First-principles data

At the r²SCAN level, Al at the Ir/β-Si₃N₄ coincidence phase boundary, (111) plane of Ir against (0001) plane of β-Si₃N₄ (Γ = 1/1.60 atoms/nm², 25:3 interface supercell, twisted by 30°, Si₃N₄ lattice strained 3.2% and 3.2%) (remark: this method missed its lab check; an idealized interface, with no sites tried inside the Si3N4; may not be fully relaxed) shows a solute-induced change in the work of separation per solute atom in the Rice-Wang model, solute on the Ir side after fracture (negative = embrittling) of 0.26 eV and a change in work of separation per area for cleavage that leaves the solute on iridium of 0.03 J m⁻².

At the RPBE//rev-vdW-DF2 level, the reaction Ir(Me-amd)(CO)2* → Ir(Me-amd)(CO)* + CO* on Si-terminated IrSi(011) (axes b < a < c) (Me-amd: N,N'-dimethylacetamidinate) (remark: this method puts whole depositions too far uphill) shows a ΔE of reaction with adsorbates at infinite separation of -0.46 eV.

At the ωB97M-V//ωB97X-D3(BJ) level, the gas-phase reaction SiCl3(CH2CH2CH3) + Si(OH)3(Si(OH)3) → Si(OH)3(SiCl2(CH2CH2CH3)) + SiCl(OH)3 (second reactant: a molecular model of an oxygen vacancy, which is an Si-Si bond; surface modeled: silica) (remark: not checked against measurements) shows an enthalpy change of the reaction at 298 K of -16.5 kJ/mol, a reaction free energy ΔG at 100 °C and 1 bar of -17.0 kJ/mol, a reaction free energy ΔG at 200 °C and 1 bar of -17.2 kJ/mol, a reaction free energy ΔG at 300 °C and 1 bar of -17.3 kJ/mol and a reaction free energy ΔG at 400 °C and 1 bar of -17.5 kJ/mol.

At the transition-state theory on rev-vdW-DF2//r2SCAN+rVV10 level, the reaction O-H* + Hf(NMe2)4 → O-Hf(NMe2)3* + HNMe2 (Hf(NMe2)4 = tetrakis(dimethylamido)hafnium) at a full inhibitor layer of CF3COOH (bound by CF3COOH + OH* → C2O2F3* + H2O; 4.2 per nm²), less one molecule per cell, on amorphous HfO2 with 6.7 OH per nm² (1.19 nm² cell, gas at 10 Pa) (remark: not checked against measurements; from a constrained structure, not a true saddle; one patch of a glass that a learned potential made; with estimated vibrations) shows an Arrhenius E_a of the reaction from the adsorbed state at 250 °C of 0.64 eV, a common logarithm of the forward reaction rate coefficient (per second, from the adsorbed state) at 250 °C of 3.7, a log10 k_r (reverse reaction, k_r in s⁻¹) at 250 °C of 9.7 and a log10 of the reaction probability per impingement at T = 250 °C of -9.6.

According to ωB97M-V//ωB97X-D3(BJ), the gas-phase dissociation LaI3⁺ (rearranged) → LaI2 + I⁺ (remark: not checked against measurements; includes a large, rough spin-orbit shift) has a dissociation energy (T = 0 K) of 5.53 eV.

At the LDA on r2SCAN+rVV10 geometries level, wurtzite AlN, 180° DW, (10-10) wall plane, V_N at the wall (inversion boundary IDB* with zigzag structure, defect with q = +1, periodic wall area 185 Å² per defect, wall moved without bending) (remark: not checked against measurements; uncorrected for its images' field, which can attract the wall) shows an E_a for the wall step through the defect, easier direction of 5.080 eV, an E_b (wall step through the defect, harder direction) of 5.315 eV, a ΔE_barrier for the DW to pass the defect, overall, easier direction of 6.005 eV and an overall energy barrier for the domain wall to pass the defect, harder direction of 6.016 eV.

At the LAK level, C interstitial in an electrode/dielectric/electrode stack of (010)-oriented monoclinic HfO₂ between TiN(001) (2.1 Å from the outermost atomic plane of the electrode at interface 1, 9.4×10¹³ cm⁻²) (remark: one site in one model; the defect moves or rebonds away from this site; includes another atom's leaving its site; includes a wider rearrangement of the stack; not checked against measurements) shows a formation energy at the electrode's Fermi level (against graphite) of -1.23 eV.

At the scalar-relativistic r2SCAN level, an isolated neutral Tc–Sn atom pair (lowest state found, referenced to the free atoms) (remark: not checked against measurements) shows an interaction energy ΔE_int at 0.8 Å of 599.5 eV, an interaction energy ΔE_int at 0.9 Å of 370.6 eV and an interaction energy ΔE_int at 1 Å of 238.9 eV.

At the PBEsol level, a rutile TiO₂ supercell (8 formula units) containing 1 oxygen vacancy and 2 Bi substituting for Ti (lowest-energy arrangement identified, zero stress, space group Cm (No. 8), axes of the ideal rutile cell with a ≤ b) (remark: the same calculation in PBEsol on the r2SCAN+rVV10 structure missed its lab check) shows a high-frequency dielectric constant along a of 6.00, an ε^∞_bb of 6.00 and an ε^∞_cc of 7.16.

According to CCSD(T)//PBE0-D3(BJ), the gas-phase reaction GeMe3(O2CH) → GeHMe3 + CO2 (remark: not checked against measurements) has a reaction enthalpy ΔH_r at T = 298 K of 40.8 kJ/mol.

According to HSE06, Ni_Ga in GaN (gallium mononitride) (spin magnetic moments of 3 and 2 μB in charge states 0 and -1, respectively) (remark: such energies were too low in their lab check) has a vertical emission energy for radiative electron capture at charge state 0 of 1.00 eV, a vertical optical ionization energy, electron to the conduction band, initial charge state -1 of 2.09 eV, a vertical emission energy for radiative capture of a hole by the defect in charge state -1 of 1.12 eV and a vertical hole photoionization energy of the defect in charge state 0 of 2.21 eV.

At the LAK on r2SCAN geometries level, an O atom (neighbours Ga at 1.86 Å (which has 3 O), Ga at 1.89 Å (4 O), Ga at 2.00 Å (4 O); 2.86 Å from the defect) at an O vacancy (charge +1; the missing O was bonded to 1 In and 2 Ga; nearest metals Ga at 1.5 Å, Ga at 2.1 Å, In at 2.2 Å, Ga at 3.4 Å and Ga at 3.4 Å) in amorphous In-Ga-O with In:Ga = 1:2 (remark: a learned potential made the glass; this form is never the stable one in HSE06) shows a site-projected s spin magnetisation (PAW sphere) of 0.004 electrons and an on-site p spin magnetisation within the PAW radius of 0.078 electrons.

At the ωB97X-D3(BJ) level, gaseous GeH3(iPr) (name: isopropylgermane) shows a Hirshfeld atomic charge of Ge of 0.27 e, a Hirshfeld charge per terminal H on the central Ge atom of -0.07 e and a Hirshfeld charge on the isopropyl group of -0.06 e.

According to ωB97M-V//ωB97X-D3(BJ), the gas-phase dissociation SiF2(NHMe) → SiF2 + NHMe (remark: not checked against measurements) has a bond dissociation energy (BDE) at 0 K of 2.09 eV.

At the dielectric-dependent range-separated hybrid r2SCAN level, Bi-site vacancy in a freestanding two-dimensional BiOCl monolayer (remark: the same atoms are lower as another defect; such values missed their lab check) shows an acceptor ionization energy (0/-) of 1.29 eV, a trap depth E_c − E_t (0/-) of 3.64 eV and a (0/-1) charge transition level relative to the vacuum level of -7.52 eV.

According to r²SCAN, non-crystalline VN (spin-restricted, neighbours counted up to 0.45 Å beyond the summed covalent radii) (remark: a learned potential made the glass) has a mean bond length between neighboring nitrogen and vanadium atoms of 2.02 Å and an average V–V bond length of 2.93 Å.

At the RPBE//rev-vdW-DF2 level, the reaction Ir(C2H4)(Cp)* → Ir(Cp)* + C2H4* on Al/Ir-terminated IrAl(110) (remark: this method puts whole depositions too far uphill) shows a ΔE of reaction with adsorbates at infinite separation of -0.81 eV.

According to r²SCAN, the Σ3 (774)/(558)[1-10] asymmetric tilt grain boundary in bcc Nb (remark: this method missed its lab check; may depend on the cell's size) has a specific grain boundary energy of 1.251 J m⁻² and a V_exc per unit area of 0.15 Å.

At the rev-vdW-DF2 level, the reaction AlFI* → AlI* + F* on Al-terminated Al3Ta(110) shows a length of the breaking Al-F bond in the transition state of 2.54 Å, a TS imaginary mode frequency with a frozen slab (absolute value) of 111 cm^-1, a Bader charge on the adsorbate in the transition state (net) of -0.80 e and a ZPE(TS) − ZPE(reactant state) of -0.02 eV.

At the a collision-limit estimate on PBE0-D3(BJ) level, the gas-phase reaction GaMe2(OCH2CF3) → GaMe2 + OCH2CF3 (remark: not checked against measurements) shows a log10 k_∞ (s⁻¹), upper bound, 200 °C of -24.5, a log10 k_∞ (s⁻¹), upper bound, 300 °C of -16.7 and a log10 k_∞ (s⁻¹), upper bound, 400 °C of -11.3.

According to rev-vdW-DF2, Si adsorbed on Al/Rh-terminated RhAl(110) (1.3 Si atoms per nm², energetically preferred site) has a lowest of three vibrational eigenfrequencies with only the Si atom free to move of 136 cm^-1, a frequency ν of the second stiffest of the three localized Si modes with the host held fixed of 235 cm^-1 and a largest of the three silicon vibration frequencies in the rigid-lattice approximation of 318 cm^-1.

According to PBE0-D3(BJ)/SMD//B3LYP-D4 with 12 explicit outer waters, the acid ionization [ReO₃Cl(H₂O)₂](aq) ⇌ H⁺(aq) + [ReO₃Cl(OH)(H₂O)]⁻(aq) (remark: the same calculation in ωB97M-V/SMD missed its lab check; the method's mean absolute error on like measurements is 2.2 log units; a species may have a lower form) has a −log K_a at 25 °C of 2.2.

According to r2SCAN+rVV10, a short-circuited IrAl/BaTiO₃/IrAl (001) heterostructure with Ir-terminated IrAl and with BaTiO₃ in the tetragonal P4mm phase (monodomain ferroelectric of 17 cation planes with TiO₂ terminations, CsCl-type IrAl epitaxially strained to it, atomically sharp interfaces, planes counted from the interface with negative bound polarization charge) (remark: not checked against measurements; the electrode is strained by up to 6.2%) has a DOS at the Fermi level in cation layer 7 of 0.0026 per eV per cation, a DOS at the Fermi level in cation layer 8 of 9.8e-05 per eV per cation, a DOS at the Fermi level in cation layer 9 of 0.012 per eV per cation, a DOS at the Fermi level in cation layer 10 of 0.00037 per eV per cation, a DOS at the Fermi level in cation layer 11 of 0.045 per eV per cation and a DOS at the Fermi level in cation layer 12 of 0.0011 per eV per cation.

According to LAK, Heusler Au₂ScAl (relaxed using the r2SCAN functional) has an average carrier speed at the Fermi level of 8.44 ×10⁵ m/s.

At the transition-state theory on HSE06-D3(BJ)//r2SCAN+rVV10 with a CCSD(T) cluster correction level, the etch step (*O)Si(OH)3 + H3PO4(g) → *OH + Si(OH)3(OPO(OH)2)(g) (H3PO4 breaking the last Si-O back bond; once the site has reacted with 2 H2O) on amorphous SiO2 with 4.1 OH per nm² (at the Si that starts bonded to O at 1.61, O at 1.61, O at 1.63 and O at 1.65 Å, whose 1.63 Å bond breaks, 1.45 nm² cell) (remark: r2SCAN+rVV10 missed its lab check on barriers; a higher saddle may lie on the way; one patch of a glass that a learned potential made; one site of one small amorphous model; the products lie above the transition state; the surface is metastable, as it has a lower form) shows a common logarithm of the rate in s⁻¹ per empty site for crossing the barrier from the gas at 1 Torr and 600 °C of -5.3, a log₁₀ of the surface reaction rate constant k (s⁻¹) from the adsorbed state at 25 °C of -22.2, a log₁₀ of the surface reaction rate constant k (s⁻¹) from the adsorbed state at 250 °C of -8.1 and a log₁₀ of the surface reaction rate constant k (s⁻¹) from the adsorbed state at 600 °C of -0.6.

According to HSE06, a Va_C-Va_C pair in 4H-carborundum (C(h) and C(k) sites, total magnetization 0 μ_B (q = +2) and 1 μ_B (q = +1)) (remark: such values missed their lab check) has a relaxation energy in charge state +2, from the equilibrium geometry of charge state +1 of 0.54 eV, an electron–phonon coupling strength (Huang–Rhys factor) in charge state +2, from the geometry of charge state +1 of 12, an effective phonon energy ħΩ in charge state +2, along the +2/+1 configuration coordinate of 40 meV, a relaxation energy in charge state +1, from the equilibrium geometry of charge state +2 of 0.56 eV, an electron–phonon coupling strength (Huang–Rhys factor) in charge state +1, from the geometry of charge state +2 of 11 and an effective phonon energy ħΩ in charge state +1, along the +2/+1 configuration coordinate of 43 meV.

At the transition-state theory with Eckart tunneling on ωB97M-V//ωB97X-D3(BJ) level, the gas-phase reaction SiCl(CH3)3 + Si(OSiH3)3 → Si(CH3)3 + SiCl(OSiH3)3 (second reactant: a molecular model of an E′ centre, which is a threefold Si with an unpaired electron; surface modeled: silica) (remark: not checked against measurements) shows a log₁₀ reaction probability per collision (100 °C, high-pressure limit) of -16.0, a log₁₀ reaction probability per collision (200 °C, high-pressure limit) of -14.1, a log₁₀ reaction probability per collision (300 °C, high-pressure limit) of -12.8 and a log₁₀ reaction probability per collision (400 °C, high-pressure limit) of -11.9.

At the r2SCAN-D4//ωB97X-D3(BJ) level, the electron-induced heterolytic cleavage SeI₄ → SeI₃⁺ + I⁻ in the gas phase (remark: not checked against measurements) shows a thermodynamic threshold (T = 0 K) of 5.35 eV.

At the PBEsol level, In5Bi3 in I4/mcm (r2SCAN structure) (remark: without dispersion, so weakly bound layers or chains may lie too far apart) shows a ballistic conductance per unit area across the (001) plane of 0.348 ×10¹⁵ S/m², a ballistic conductance per unit area across the (100) plane of 0.449 ×10¹⁵ S/m², a ballistic conductance per unit area across the (110) plane of 0.429 ×10¹⁵ S/m², a ballistic conductance per unit area across the (101) plane of 0.430 ×10¹⁵ S/m² and a ballistic conductance per unit area across the (111) plane of 0.428 ×10¹⁵ S/m².

According to a mean-field microkinetic model on rev-vdW-DF2 (worse than guessing on published processes), thermal ALD of RuSi on Ru/Si-terminated CsCl-type RuSi(110) from [RuCl2(CO)3]2, then SiH4, then H2 (doses: 10 Pa for 2 s then 100 Pa for 10 s then 100 Pa for 10 s, with 5 s purges) (remark: this model missed its lab check; growth from the precursor alone may be false; the model has no sink for the precursor's carbon, so any that stays limits growth; some by-products' volatility is assumed; self-limited growth, off the film's composition, with solid SiO2 favoured) has a net Ru gain per ALD cycle at a substrate temperature of 100 °C of 1.2 atoms/nm² and a net Si gain per ALD cycle at a substrate temperature of 100 °C of 1.8 atoms/nm².

According to r2SCAN-D4//ωB97X-D3(BJ), dissociative electron attachment to gas-phase CHBr₃ yielding H⁻ and CBr₃ (remark: not checked against measurements) has a thermodynamic threshold (T = 0 K) of 3.05 eV.

According to r²SCAN, O_i in a-InGaZnO₄ (quench rate 270 K/ps) (site with a peroxide configuration at q = 0, O–Ga = 1.95 Å and O–Zn = 2.02 Å on one O, O–Zn = 1.95 Å and O–In = 2.15 Å on the other) (remark: a learned potential made the glass; not checked against measurements, and a related check on crystals missed; one site in one model) has a trap level E_t − E_v (0/2-) of 0.54 eV.